Simulation summary

Task: estimate the PBEsol result for Mg3Se2S (#36) (biaxially strained by +0.5% in the (010) plane).
Answer: electron band mass 0.21 m_0

Task: estimate the PBE result for TiO2 (#62) ([100]–[010] shear strain: +2.25%).
Answer: electron band mass 2.03 m_0
In the lab, unstrained TiO2 (anatase, I41/amd) shows an electron mass of 1 m_e (approximate).

Task: estimate the r2SCAN result for Sr2ScNbO6 (P4/mmm) (remark: doubtful).
Answer: electron band mass 0.46 m_0

Q: What does r2SCAN give for BaHfTi2O7 (#74)?
A: The electron band mass is 0.96 m_0.

Q: What does AM05 give for Al3As2Sb (#119) (+1.5% uniaxial strain parallel to [001]) (remark: doubtful)?
A: The electron band mass is 0.12 m_0.

Task: estimate the PBEsol result for CdHgZn2Te4 (R3m) (remark: doubtful: the gap is so narrow that the bands may be inverted).
Answer: electron band mass 0.03 m_0

Task: estimate the vdW-DF-C09 result for Ga3AlN4 (#6) (-1.2% uniaxial strain parallel to [010]).
Answer: electron band mass 0.21 m_0

Task: estimate the r²SCAN+rVV10 result for LaYAl2O6 (I-42m).
Answer: electron band mass 0.64 m_0

Task: estimate the PBE+D3(BJ) result for CaMg3H8 (#71) (under an applied pressure of 6 GPa).
Answer: electron band mass 0.57 m_0

Task: estimate the PBEsol+U result for wolframite NiWO4 (-0.75% uniaxial strain parallel to [001]).
Answer: electron band mass 1.20 m_0

Q: What does PBE give for Li4CaB2O6 (#58)?
A: The electron band mass is 0.62 m_0.

Task: estimate the r2SCAN result for MgCd2ZnTe4 (#6) (under an applied pressure of 6 GPa).
Answer: electron band mass 0.15 m_0

Q: What does PBE give for beta-ZnP2 (#14)?
A: The electron band mass is 0.27 m_0.

Task: estimate the LDA result for Pb2ZrTiO6 (Pmm2) (remark: doubtful).
Answer: electron band mass 0.99 m_0

Q: What does optB88-vdW give for AgAl5S8 (F-43m) (at 9 GPa)?
A: The electron band mass is 0.26 m_0.

Task: estimate the LDA result for wurtzite GaN (biaxially strained by +3% in the (0001) plane).
Answer: electron band mass 0.15 m_0
In the lab, unstrained GaN (wurtzite, P63mc) shows an electron mass of 0.2 m_e (300 K).

Task: estimate the PBEsol+D3 result for AlInGa2O6 (#164) (biaxially strained by -1% in the (0001) plane).
Answer: electron band mass 0.24 m_0

Task: estimate the revPBE result for a sheet of WSSe.
Answer: electron band mass 0.35 m_0

Task: estimate the PBE result for BaSrTi2O6 (P4mm).
Answer: electron band mass 0.63 m_0

Q: What does LAK give for HfZrTi2O8 (#12) (biaxially strained by -0.5% in the (100) plane)?
A: The electron band mass is 0.99 m_0.

Q: What does r2SCAN give for SnSiO4 (C2) (at 4 GPa)?
A: The electron band mass is 0.54 m_0.

Q: What does LDA give for In5ScN6 (#157)?
A: The electron band mass is 0.14 m_0.

Q: What does r²SCAN+D4 give for MgZnCl4 (#12) (biaxially strained by -0.8% in the (100) plane)?
A: The electron band mass is 0.50 m_0.

Task: estimate the r2SCAN result for Hf2ZrSiO8 (#119).
Answer: electron band mass 0.62 m_0